{"compound": "clean Si0.75Ge0.25(001)-2×1 slab", "system": "band of the Si-P stretch of PH2 bonded to Si (mixed with the motion of the slab's own bonds; one mode per cell) at the reacting site after the step PH3(g) → PH2* + H* (at the two atoms of one dimer (bare Si and bare Si)), 2.4 nm² supercell", "method": "r2SCAN+rVV10", "remark": "the product may have lower forms", "harmonic vibrational wavenumber ν̃ [cm⁻¹]": 466}
{"compound": "amorphous SiO2 with one OH group to six Si (modelled as Si36O75H6)", "system": "one Cl2 molecule, at one cell's lowest site, centred 2.95 Å from the nearest atom of the undisturbed glass, closest contact Cl to O 2.91 Å, at rest", "method": "r2SCAN+rVV10", "remark": "the glass is a bond-switching model", "highest harmonic vibrational wavenumber of the guest in the rigid glass [cm⁻¹]": 550, "2nd highest harmonic frequency of the guest (host atoms fixed) [cm⁻¹]": 160, "3rd highest harmonic frequency of the guest (host atoms fixed) [cm⁻¹]": 130, "4th highest harmonic frequency of the guest (host atoms fixed) [cm⁻¹]": 90, "5th highest harmonic frequency of the guest (host atoms fixed) [cm⁻¹]": 80, "6th highest harmonic frequency of the guest (host atoms fixed) [cm⁻¹]": 60}
{"compound": "monoclinic zirconium(IV) oxide", "space_group": "#14", "system": "N_O defect, 3-fold Zr-coordinated O site, mean distance 2.09 Å, total magnetic moment 0 μB for q = +3 and 1 μB for q = +2, metastable configuration for q = +3", "method": "HSE", "remark": "one charge is never the lowest (negative U); a lower electronic state was found; such energies were too low in their lab check", "vertical emission energy for recombination of a conduction band electron with the defect in charge state +3 [eV]": 3.15}
{"compound": "(0001) surface of β-Si3N4 covered by 6.0 NH2 and 6.0 NH per nm²", "system": "reaction N-SiH2Cl* + H → N-SiH2* + HCl (ligand's removal by a hydrogen atom; following N-H* + SiH2Cl2 → N-SiH2Cl* + HCl; the grafted Si is bonded to one NH of the surface), surface cell area 1.50 nm²", "method": "r2SCAN+rVV10", "remark": "not checked against measurements", "pre-reaction adsorption energy, negative when bound [eV]": -0.19, "overall reaction energy, from separated reactants to separated products [eV]": 0.37, "energy of the adsorbed products relative to the separated reactants, before desorption [eV]": 0.24, "desorption energy of the gaseous product [eV]": 0.14}
{"compound": "bare iridium (111) substrate", "system": "band of the antisymmetric N-C stretch of CH3 bonded to N (mixed with the rock of CH3 bonded to N; the higher in wavenumber of 2 such; one mode per cell) at the reacting site before the step NMe2* + H* → HNMe2 (earlier: HNMe2 dissociates at a bond to H), 1.0 nm² supercell", "method": "GGA-PBEsol", "average length of the stretching bonds [Å]": 1.464}
{"compound": "the aqueous cleavage of the Si-N bond of SiF3-N(SiH3)2 (a cluster model of silicon nitride) by H3PO4", "system": "2 further explicit waters, etchant at 1 mol/L, associative path", "method": "r2SCAN-D4/SMD//B3LYP-D4", "remark": "this method missed its lab check", "Gibbs free energy of the reactant complex relative to the separated reactants at 25 °C [kJ mol⁻¹]": 23.7, "first transition-state free energy referenced to the reactants at infinite separation (silicon–oxygen bond formation, 25 °C) [kJ mol⁻¹]": 40.3, "Gibbs free energy at 25 °C of adduct intermediate Int1 referenced to the infinitely separated reactants [kJ mol⁻¹]": 20.8, "ΔG of the second intermediate vs. separated reactants (adduct, 25 °C) [kJ mol⁻¹]": 17.8, "relative free energy of TS3 (2 H transfers, 25 °C, isolated reactants = 0) [kJ mol⁻¹]": 20.6, "G(INT3, adduct) − G(separated reactants) at 25 °C [kJ mol⁻¹]": 11.0}
{"compound": "clean Si(001)-2×1", "system": "band of the Si-O stretch of OH bonded to Si (mixed with the motion of the slab's own bonds; bend of OH bonded to Si; one mode per cell) at the reacting site after the step H2O(g) → OH* + H* (at the two atoms of one dimer (bare Si and bare Ge)), 2.4 nm² cell", "method": "GGA-PBEsol", "remark": "the product may have lower forms", "average length of the stretching bonds [Å]": 1.666}
{"compound": "the aqueous cleavage of the In-O bond of In(OH)2(H2O)-OSi(OH)3 (a cluster model of a silicate of In) by HF", "system": "3 further explicit waters, etchant at 1 mol/L, a path on which the metal first binds the new group", "method": "ωB97M-V/SMD//B3LYP-D4", "remark": "this method missed its lab check; includes the metal's uptake of water; the metal may hold too few waters; forms with a further bridge, which can be much lower, were left out", "Gibbs free energy of the reactant complex relative to the separated reactants at 25 °C [kJ mol⁻¹]": -54.7, "first transition-state free energy referenced to the reactants at infinite separation (indium–fluorine bond formation, 25 °C) [kJ mol⁻¹]": -27.9}